Calculated properties

Within HSE06 hybrid DFT, the CuGe2LaRh(100) surface (space group I-4m2) (6.3-Å-thick slab) is found to have a calculated energy band gap of 0.0 eV.
Within r2SCAN meta-GGA, the Ag2In2MgSr(10-10) surface (space group P-3m1) (12.3-Å-thick slab) is found to have an electron work function of 4.2 eV.
Within r2SCAN+rVV10, the AsCoS(010) surface (space group Pca2_1) (16.5-Å-thick slab) is found to have a calculated energy band gap of 0.3 eV. Experimentally, bulk AsCoS (cobaltite, Pca21) has a band gap of 0.75 eV (298 K).
the Ge6MgNi6(10-11) surface (space group P6/mmm) (11.4-Å-thick slab) was studied in GGA-PBEsol, where its density of states N(E) averaged over approximately EF ± 0.2 eV equals 0.502 states/eV per atom.
Within r2SCAN meta-GGA, AlIn4N5 (space group I-4m2) is found to have a me* of 0.06 mₑ.
Al3RhRu2 (space group P4/mmm) was studied in r2SCAN+rVV10, where its density of states N(E) averaged over approximately EF ± 0.4 eV equals 0.549 states/eV per atom.
Within r2SCAN meta-GGA, Al2GeLa2O10Si (space group C2) is found to have a me* of 0.50 mₑ.
The (11-20) surface of Sr2NiCu3Si2 (space group P3m1) (8.1 Å film) was studied in r2SCAN meta-GGA, where its electron work function equals 3.3 eV.
the BaCa(100) surface (space group P4/nmm) (9.3-Å-thick slab) was studied in r2SCAN meta-GGA, where its surface energy γ equals 0.4 J/m².
Within r2SCAN meta-GGA, the Al3RuSc2(10-10) surface (space group P6_3/mmc) (9.1-Å-thick slab) is found to have a surface energy γ of 1.5 J/m².
Hf5RuZn4 (space group P4/mmm) was studied in GGA-PBEsol, where its C33 equals 171.4 GPa, its C44 equals 81.15 GPa and its Poisson's ratio from the Hill-averaged bulk and shear moduli equals 0.322.
Within r2SCAN meta-GGA, a W atom occupying an As lattice site in AsTa (space group I4_1md) (5.56% W doping) is found to have a lattice constant a of 3.480 Å, a cell length c of 11.52 Å, a mean dopant-site bond length (CN = 6) of 2.648 Å and a volume change per atom of 0.471 %.
A neutral missing O atom (next to 4 Cd and 1 Sn) in Cd4HfO8Sn (space group P2/m) (28-atom supercell, elemental reference states) was studied in GGA-PBEsol, where its formation enthalpy equals 3.5 eV.
Within GGA-PBEsol, Mn4MoV5 (space group P4/mmm) is found to have a lowest optical phonon frequency at Γ (imaginary shown as negative) of 66.02 cm^-1.
Within GGA-PBEsol, LaPd5 (space group Cmmm) is found to have a lattice constant a of 5.301 Å, a cell parameter along the b axis of 9.187 Å, a cell length c of 4.413 Å, a calculated density of 10.37 g/cm^3, a mean nearest-neighbour distance of 2.731 Å and a mean bond length at the La site for 18-fold coordination of 3.320 Å.
the Cu2MgPtSc4(10-10) surface (space group R-3m) (4.0-Å-thick slab) was studied in HSE06 hybrid DFT, where its calculated energy band gap equals 0.0 eV.
Within r2SCAN+SOC, CuMg3Y2 (space group P6_3/mmc) is found to have a density of states N(E) averaged over approximately EF ± 0.4 eV of 0.935 states/eV per atom.
Within GGA-PBEsol, the Ir2Ti3W(101) surface (space group P4/mmm) (8.8-Å-thick slab) is found to have a density of states N(E) averaged over approximately EF ± 0.2 eV of 0.995 states/eV per atom.
Within HSE06 hybrid DFT, AgBiCa (space group P6_3mc) (remark: doubtful: the gap is so narrow that the bands may be crossed or inverted) is found to have a calculated energy band gap of 0.1 eV.
Within r2SCAN meta-GGA, a Bi atom occupying a Zn lattice site in HgS2Zn (space group Pmc2_1) (substitution level 1/8) is found to have a lattice constant a of 4.057 Å, a cell parameter along the b axis of 7.019 Å, a cell length c of 6.612 Å, a mean dopant-site bond length (CN = 4) of 2.708 Å and a volume change per atom of 4.365 %.
Within r2SCAN+rVV10+SOC, Zn substituting for Ga in InGaS3 (space group P61) (1 in 6) is found to have an energy of substitution of 1.6 eV.
The (110) surface of Y4Au3Zn (space group P4/mmm) (5.0 Å film) was studied in r2SCAN+SOC (remark: doubtful: it includes the strain energy of another functional's geometry), where its surface energy γ equals 1.1 J/m².
Within r2SCAN meta-GGA, the NbRh(101) surface (space group P4/mmm) (11.4-Å-thick slab) (remark: doubtful: the cells may differ in a second way, such as a distortion that only some of them made, so their differences needn't come from the stated change) is found to have an electron work function of 4.3 eV.
Within r2SCAN+D3(BJ), a neutral P self-interstitial in AsGaIn5P5 (space group Pmm2) (24-atom supercell, elemental reference states) (remark: doubtful: it includes the strain energy of another functional's geometry) is found to have a formation enthalpy of 2.9 eV.